We ran DFT-r2SCAN on triclinic Pb₄Zr₂Ta₂O₁₃ (space group P1) and found that its strongest infrared line is 300 cm-1, its strongest infrared line's intensity is 4102 km/mol, its total infrared intensity is 31256 km/mol and its highest polar longitudinal frequency is 863 cm-1.
We ran r²SCAN+U on grattarolaite (Fe3O3(PO4)) (space group R3m) (at 600 K) and found that its frequency below which heat is carried in 100 nm grains (50%) is 81 cm-1 and its frequency below which heat is carried in 100 nm grains (90%) is 293 cm-1.
We ran r²SCAN+rVV10 on CrGeTe3 (space group R-3) and found that its rms displacement along one axis at 0 K (Cr) is 0.045 Å, its rms displacement along one axis at 0 K (Ge) is 0.043 Å and its rms displacement along one axis at 0 K (Te) is 0.039 Å.
We ran DFT-r2SCAN on rhombohedral MoTeS (space group R3m) and found that its refractive indices for light polarised (across c) is 4.270 and its refractive indices for light polarised (along c) is 2.777.
When hole-type charge carriers in monoclinic double perovskite Sr₂CaMoO₆ is calculated with HSE06 with spin–orbit coupling (remark: The holes are so heavy that they may hop rather than move in bands, which the calculation assumes), the Seebeck coefficient at 600 K (doping 1e+18 per cm³) is 867 μV/K, the Seebeck coefficient at 600 K (doping 1e+19 per cm³) is 669 μV/K, the Seebeck coefficient at 600 K (doping 1e+20 per cm³) is 470 μV/K and the Seebeck coefficient at 600 K (doping 1e+21 per cm³) is 272 μV/K.
We ran DFT-r2SCAN on monoclinic RhGeS (space group P2₁) (remark: signs depend on the cell's orientation) and found that its piezoelectric strain coefficient (d34) is -1.1 pC/N and its piezoelectric strain coefficient (d36) is 0.2 pC/N.
We ran r²SCAN+rVV10 on monoclinic BiCdO₂Cl (space group P2₁/m) (at 300 kelvin) and found that its lattice thermal conductivity is 2.5 W/(m K), its isotopically pure lattice thermal conductivity is 2.5 W/(m K), its lattice thermal conductivity in 100 nm grains is 1.9 W/(m K), its lattice thermal diffusivity is 1.3 mm²/s, its isochoric heat capacity is 1.95 MJ/(m³ K) and its heat capacity weighted anharmonic linewidth percent of frequency is 3.7.
When monoclinic AgRhS₂ (space group P2₁/m) is calculated with r²SCAN with spin–orbit coupling (remark: The undoped crystal's own electrons and holes change the coefficient by 10 μV/K or more up to 10¹⁸ per cm³ at 600 K and up to 10¹⁹ at 900 K, and the second set's often at heavier doping and lower temperature too. Those values, of which some even have their sign reversed, hang on the gap, and on giving electrons and holes the same relaxation time. r2SCAN usually makes a gap too narrow. HSE06 gives these bands a gap of 1.62 eV), the undoped Seebeck coefficient (600 K) is -537 μV/K and the undoped Seebeck coefficient (900 K) is -387 μV/K.
We ran DFT-r2SCAN on tetragonal NbO(AsO₄) (space group P4/n) and found that its rms displacement along one axis at 298 K (Nb) is 0.064 Å, its rms displacement along one axis at 298 K (As) is 0.069 Å and its rms displacement along one axis at 298 K (O) is 0.093 Å.
When orthorhombic Ba₅In₄Te₄S₇ (space group Imm2) is calculated with r²SCAN+rVV10 and r²SCAN (remark: signs depend on the cell's orientation), the piezoelectric stress coefficient (e15) is -0.10 C/m², the piezoelectric stress coefficient (e24) is 0.19 C/m², the piezoelectric stress coefficient (e31) is -0.22 C/m², the piezoelectric stress coefficient (e32) is 0.02 C/m² and the piezoelectric stress coefficient (e33) is 0.17 C/m².
When orthorhombic CaSc₂S₄ (space group Pnma) is calculated with DFT-r2SCAN, the electron Frohlich coupling is 1.52, the electron polaron binding is 67 meV, the electron polaron mass is 0.93 m_e, the hole Frohlich coupling is 1.71, the hole polaron binding is 77 meV and the hole polaron mass is 1.3 m_e.
When rhombohedral Na₃AuS₂ (space group R-3c) (at 300 kelvin) is calculated with DFT-r2SCAN, the lattice thermal conductivity (a) is 1.6 W/(m K), the lattice thermal conductivity (b) is 1.6 W/(m K) and the lattice thermal conductivity (c) is 2.7 W/(m K).
We ran DFT-HSE06 on hole-type charge carriers in cubic DyNiBi (space group F-43m) and found that its Seebeck coefficient at 600 K (doping 1e+18 per cm³) is 110 μV/K, its Seebeck coefficient at 600 K (doping 1e+19 per cm³) is 256 μV/K, its Seebeck coefficient at 600 K (doping 1e+20 per cm³) is 144 μV/K and its Seebeck coefficient at 600 K (doping 1e+21 per cm³) is 42 μV/K.
We ran r²SCAN+rVV10 on monoclinic BiTeSe (space group C2/m) (at 300 kelvin) and found that its median free path (heat carriers) is 27 nm, its median speed (heat carriers) is 1.4 km/s and its median lifetime (heat carriers) is 18 ps.
We ran r²SCAN with spin–orbit coupling on holes in Cs2LiPO4 (space group Cmc21) (remark: The holes are so heavy that they may hop rather than move in bands, which the calculation assumes) and found that its highest power factor over relaxation time (300 K) is 9.9 ×10¹⁰ W/(m K² s), its highest power factor over relaxation time (600 K) is 12 ×10¹⁰ W/(m K² s) and its highest power factor over relaxation time (900 K) is 12 ×10¹⁰ W/(m K² s).
When cubic ordered InSb₀.₂₅As₀.₇₅ (space group P-43m) is calculated with r²SCAN+rVV10, the specific heat at 300 K is 0.238 J/(g K).
When monoclinic CaAgScS₃ (space group P2₁/m) is calculated with DFT-r2SCAN, the highest polar longitudinal frequency is 349 cm-1.
We ran DFT-r2SCAN on rhombohedral perovskite KNbO₃ and found that its highest polar longitudinal frequency is 819 cm-1.
When tetragonal KNaPrTaO₅ (space group P4/nmm) is calculated with DFT-r2SCAN, the volume is 15.3 Å³ per atom.
We ran DFT-r2SCAN on tetragonal Si₃C (space group P-4m2) (at 300 kelvin) and found that its median free path (heat carriers) is 170 nm, its median speed (heat carriers) is 5.1 km/s and its median lifetime (heat carriers) is 32 ps.
When orthorhombic Ba₂PtH₆ (space group Cmce) is calculated with DFT-r2SCAN, the mean longitudinal polar phonon is 37 meV.
We ran r²SCAN+U+rVV10 on monoclinic FeI₂ (space group C2/m) (remark: without LO-TO splitting) and found that its top optical phonon is 184 cm⁻¹.
We ran r²SCAN+rVV10 on orthorhombic BaAl₂Se₄ (space group Cccm) (at 300 kelvin) and found that its lattice thermal conductivity is 2.6 W/(m K), its isotopically pure lattice thermal conductivity is 2.7 W/(m K), its lattice thermal conductivity in 100 nm grains is 1.9 W/(m K), its lattice thermal diffusivity is 2.0 mm²/s, its isochoric heat capacity is 1.33 MJ/(m³ K) and its heat capacity weighted anharmonic linewidth percent of frequency is 1.4.
We ran DFT-r2SCAN on natroxalate (Na₂C₂O₄) and found that its rms displacement at 298 K (Na, a) is 0.136 Å, its rms displacement at 298 K (Na, b) is 0.120 Å, its rms displacement at 298 K (Na, c) is 0.123 Å, its rms displacement at 298 K (C, a) is 0.109 Å, its rms displacement at 298 K (C, b) is 0.101 Å and its rms displacement at 298 K (C, c) is 0.096 Å.